DFT results

formula & symmetry & system & functional & result \\
\hline
CaRu$_{2}$GeN & Cmcm, no. 63 & - & r²SCAN & computed band gap 0.00 eV \\
vacancy-ordered double perovskite Cs$_{2}$TeI$_{6}$ & - & - & r2SCAN+rVV10 & formation energy -0.95 eV/atom \\
RhPdAs & Pnma & (001) surface & r2SCAN+rVV10 & work function 4.76 eV \\
NaBiO$_{3}$ & C2/m, no. 12 & (001)-oriented surface & r2SCAN+rVV10 & semilocal ionisation energy 6.10 eV; semilocal electron affinity 4.55 eV \\